Computed values

compound; space group; functional; result
K3UBr6; P21/c; r2SCAN+U; "electrons per atom (filled shells, K 3p) 6.0; band centre from the valence band top (filled shells, K 3p) -14.21 eV; electrons per atom (filled shells, U 6d) 1.7; electrons per atom (filled shells, U 5f) 3.2; band centre from the valence band top (filled shells, U 5f) -0.08 eV; electrons per atom (filled shells, Br 4p) 5.6"
InGaThCl6; P-31c; r2SCAN+rVV10; "electrons per atom (filled shells, In 5s) 1.9; band centre from the valence band top (filled shells, In 5s) -1.88 eV; electrons per atom (filled shells, In 5p) 0.7; electrons per atom (filled shells, Ga 4s) 2.0; band centre from the valence band top (filled shells, Ga 4s) -2.63 eV; electrons per atom (filled shells, Ga 4p) 0.8"
Pd3AuSn; Cmcm; DFT-r2SCAN; "electrons per atom (filled shells, Pd 4d) 9.4; band centre from the Fermi level (filled shells, Pd 4d) -2.65 eV; electrons per atom (filled shells, Au 5d) 9.7; band centre from the Fermi level (filled shells, Au 5d) -4.51 eV; electrons per atom (filled shells, Sn 5s) 1.4; band centre from the Fermi level (filled shells, Sn 5s) -7.81 eV"
La3CuSn3; C2/m; DFT-r2SCAN; "electrons per atom (filled shells, La 5d) 2.2; band centre from the Fermi level (filled shells, La 5d) -1.77 eV; electrons per atom (filled shells, La 4f) 0.1; band centre from the Fermi level (filled shells, La 4f) -1.43 eV; electrons per atom (filled shells, Cu 3d) 9.7; band centre from the Fermi level (filled shells, Cu 3d) -3.05 eV"
C6H6ClCuNO3; P-1; r2SCAN+rVV10; "electrons per atom (filled shells, C 2p) 2.5; band centre from the valence band top (filled shells, C 2p) -5.54 eV; electrons per atom (filled shells, O 2p) 4.8; band centre from the valence band top (filled shells, O 2p) -4.62 eV; electrons per atom (filled shells, Cl 3p) 5.6; band centre from the valence band top (filled shells, Cl 3p) -2.04 eV"
Ag5ZnGa6; C2/m; DFT-r2SCAN; "electrons per atom (filled shells, Ag 4d) 9.8; band centre from the Fermi level (filled shells, Ag 4d) -5.36 eV; electrons per atom (filled shells, Zn 3d) 10; band centre from the Fermi level (filled shells, Zn 3d) -7.80 eV; electrons per atom (filled shells, Ga 4s) 1.3; band centre from the Fermi level (filled shells, Ga 4s) -5.99 eV"
K2LaCeS4; P2/m; r2SCAN+rVV10; "electrons per atom (filled shells, Ce 4f) 1.2; band centre from the valence band top (filled shells, Ce 4f) -0.30 eV; electrons per atom (filled shells, S 3p) 4.8; band centre from the valence band top (filled shells, S 3p) -2.99 eV"
C15H12ClNO5; P-1; r2SCAN+rVV10; "electrons per atom (filled shells, N 2p) 1.8; band centre from the valence band top (filled shells, N 2p) -7.51 eV; electrons per atom (filled shells, Cl 3p) 5.0; band centre from the valence band top (filled shells, Cl 3p) -2.50 eV"
Zr5Ga2Si2; Cmce; DFT-r2SCAN; "electrons per atom (filled shells, Si 3p) 2.9; band centre from the Fermi level (filled shells, Si 3p) -3.03 eV"
V6O5F19; Cm; r2SCAN+U+rVV10; "electrons per atom (filled shells, V 3d) 2.7; band centre from the valence band top (filled shells, V 3d) -4.67 eV; electrons per atom (filled shells, O 2p) 4.5; band centre from the valence band top (filled shells, O 2p) -3.38 eV; electrons per atom (filled shells, F 2p) 5.4; band centre from the valence band top (filled shells, F 2p) -3.73 eV"
C7H6AgN5; P21/c; r2SCAN+rVV10; "electrons per atom (filled shells, H 1s) 0.6; band centre from the valence band top (filled shells, H 1s) -6.59 eV"
Ti3TaGa2C2; P3m1; DFT-r2SCAN; "electrons per atom (filled shells, Ti 3d) 2.8; band centre from the Fermi level (filled shells, Ti 3d) -2.35 eV; electrons per atom (filled shells, Ta 5d) 3.9; band centre from the Fermi level (filled shells, Ta 5d) -3.19 eV; electrons per atom (filled shells, Ga 4s) 1.2; band centre from the Fermi level (filled shells, Ga 4s) -6.01 eV"
Y6OsCl10; P-1; r2SCAN+rVV10; "electrons per atom (filled shells, Y 4d) 1.7; band centre from the valence band top (filled shells, Y 4d) -3.48 eV; electrons per atom (filled shells, Os 5d) 7.1; band centre from the valence band top (filled shells, Os 5d) -2.35 eV; electrons per atom (filled shells, Cl 3p) 5.4; band centre from the valence band top (filled shells, Cl 3p) -5.89 eV"
BaCd2AsP; P3m1; r2SCAN+rVV10; "electrons per atom (filled shells, Ba 5p) 6.0; band centre from the valence band top (filled shells, Ba 5p) -13.29 eV; electrons per atom (filled shells, Cd 4d) 10; band centre from the valence band top (filled shells, Cd 4d) -8.70 eV; electrons per atom (filled shells, As 4s) 1.8; band centre from the valence band top (filled shells, As 4s) -10.30 eV"
Sr2PdAlO6; I4/m; DFT-r2SCAN; "electrons per atom (filled shells, Pd 4d) 7.7; band centre from the Fermi level (filled shells, Pd 4d) -4.57 eV; electrons per atom (filled shells, Al 3p) 0.6; band centre from the Fermi level (filled shells, Al 3p) -4.31 eV; electrons per atom (filled shells, O 2p) 5.1; band centre from the Fermi level (filled shells, O 2p) -2.33 eV"
Zn3AsICl2; Pm; r2SCAN+rVV10; "electrons per atom (filled shells, Zn 3d) 10; band centre from the valence band top (filled shells, Zn 3d) -6.92 eV; electrons per atom (filled shells, As 4s) 1.8; band centre from the valence band top (filled shells, As 4s) -10.56 eV; electrons per atom (filled shells, As 4p) 4.6; band centre from the valence band top (filled shells, As 4p) -2.05 eV"